Simulation summary

Calculations on NaB3O5 (space group Pna21) with r²SCAN yield an electron effective mass along c of 0.56 m_0, an effective mass of electrons along the crystallographic b axis of 0.59 m_0 and a m<sub>e</sub>*[100] of 0.60 m_0.
Calculations on C2H2AgClN2S2 (space group P212121) with r2SCAN+rVV10 yield an effective mass of electrons in the layer plane of 2.3 m_0, an electron density-of-states effective mass of 5.0 m_0, an effective density of states at the conduction band edge at 300 K of 2.8e+20 per cm³, an energy separation between the two lowest conduction bands of 0.00 eV, a hole effective mass of 2.4 m_0 and an in-plane m<sub>h</sub>* of 1.6 m_0.
With r²SCAN, we obtain for rhombohedral Ba<sub>3</sub>Pt<sub>8</sub>In (space group R3m) a (ρλ)_max (worst transport axis) of 29.4 ×10⁻¹⁶ Ω m².
With r²SCAN, we obtain for tetragonal La<sub>2</sub>Ni<sub>4</sub>GeP<sub>3</sub> (space group P-4m2) a number of electrons in occupied 5d states per La atom of 2.4, a number of electrons in occupied 4f states per La atom of 0.2, an occupied La 4f band center relative to the Fermi level of -2.09 eV, a number of electrons in occupied 3d states per Ni atom of 8.9, an occupied Ni 3d band center relative to the Fermi level of -2.17 eV and a number of electrons in occupied 4s states per Ge atom of 1.4.
Calculations on monoclinic C<sub>2</sub>H<sub>11</sub>N<sub>2</sub>O<sub>4</sub>P (space group P2<sub>1</sub>/c) with r2SCAN+rVV10 yield a number of electrons in occupied 2p states per O atom of 5.1, a band center ε_2p − E<sub>VBM</sub> of occupied O states of -2.31 eV, a number of electrons in occupied 2p states per N atom of 4.0 and a band center ε_2p − E<sub>VBM</sub> of occupied N states of -6.52 eV.
With r²SCAN, we obtain for monoclinic Sr<sub>3</sub>Ag<sub>4</sub>Ga<sub>2</sub> (space group C2/m) a reflectance at 450 nm of 63 %, a reflectance at 550 nm of 63 %, a reflectance at 633 nm of 63 % and a reflectance at 650 nm of 64 %.
With HSE, we obtain for SrGa2GeO6 (space group C2/c) a theoretical band gap of 4.30 eV.
With r²SCAN, we obtain for UFe₂Ni (space group P4/mmm) a theoretical band gap of 0.00 eV.
With r²SCAN, we obtain for hexagonal CaAg<sub>3</sub>Al<sub>2</sub> (space group P6/mmm) a V<sub>zz</sub> at the Ca nucleus of 1.04 ×10²¹ V/m², an asymmetry parameter η of the Ca EFG tensor of 0.00, a Ca NQCC (absolute value) of 1.02 MHz, a Ca NQR frequency ν<sub>NQR</sub> (highest line) of 0.219 MHz, a V<sub>zz</sub> at the Ag nucleus of 3.81 ×10²¹ V/m² and an asymmetry parameter η of the Ag EFG tensor of 0.55.
Calculations on IrInSb (space group F-43m) with r²SCAN yield a N(E<sub>F</sub>) with SOC of 0.45 per eV per atom.
Calculations on hexagonal LaAg<sub>2</sub>Al (space group P6<sub>3</sub>/mmc) with r²SCAN yield a number of electrons in occupied 5d states per La atom of 2.2, an occupied La 5d band center relative to the Fermi level of -2.06 eV, a number of electrons in occupied 4f states per La atom of 0.1, an occupied La 4f band center relative to the Fermi level of -1.88 eV, a number of electrons in occupied 4d states per Ag atom of 9.7 and an occupied Ag 4d band center relative to the Fermi level of -5.37 eV.
Calculations on cubic Sc<sub>3</sub>Au<sub>3</sub>Sb<sub>4</sub> (space group I-43d) with r²SCAN yield a first-neighbor distance r(Au–Sb) of 2.73 Å and a first-neighbor distance r(Sc–Au) of 2.95 Å.
Calculations on trigonal AgBiCoF<sub>6</sub> (space group P-31c) with r2SCAN+U yield a B/G of 3.93, a longitudinal speed of sound of 3.24 km/s, a transverse acoustic velocity of 1.41 km/s, a v<sub>m</sub> of 1.60 km/s, a Debye temperature θ<sub>D</sub> of 191 K and a minimum lattice thermal conductivity κ<sub>min</sub> of 0.55 W m-1 K-1.
Calculations on NiPd3Se8 (space group C2/m) with r2SCAN+rVV10 yield a plasma energy of 4.01 eV, a v<sub>F</sub>,rms of 5.55 ×10⁵ m/s, a bulk resistivity × electron mean free path of 18.0 ×10⁻¹⁶ Ω m², a minimum plasma frequency of 3.73 eV, a highest plasma frequency ω<sub>p</sub> in any direction of 4.24 eV and a resistivity scaling figure of merit ρλ for the best axis of 16.8 ×10⁻¹⁶ Ω m².
With r²SCAN, we obtain for tetragonal La<sub>2</sub>CoAgC (space group P4/mmm) a reflectance at 450 nm of 46 %, a reflectance at 550 nm of 55 %, a reflectance at 633 nm of 51 % and a reflectance at 650 nm of 51 %.
Calculations on C19H11NO2 (space group Pc) with r2SCAN+rVV10 yield an E_above_hull of 266 meV/atom, a cohesive energy of 5.55 eV/atom and a D<sub>calc</sub> of 1.48 g/cm³.